Calculated properties

| formula | space group | system | method | remark | work function Φ [eV] |
|---|---|---|---|---|---|
| Ru4CuAl5 | - | (110) surface slab, around 9 Å thick, {310} surface in the parent cubic setting, substitutional Ir on the outermost Ru sites | HSE12s | - | 4.49 |
| (010) Ni7Zn3 surface | C2/m | 3.6 Å thin film | HSE | doubtful | 4.15 |
| (101) NbV5W4 surface | P4/mmm | 12.0 Å thin film | N12 | - | 3.63 |
| (110) IrCoGe2 surface | P4/mmm | 4.1 Å thin film | r²SCAN | doubtful | 4.80 |
| MnFe2Ni | P4mm | (110) surface, 6.9 Å film | r²SCAN | doubtful | 4.48 |
| (110) Mg5Rh4Pd surface | P4/mmm | 4.4 Å thin film | MS1 | - | 3.77 |
| (110) NbIrCuAl surface | F-43m | 4.3 Å thin film | GGA-PBEsol | - | 4.52 |
| (100) U2Co2In surface | P4/mbm | 7.3 Å thin film | GGA-PBEsol | - | 3.18 |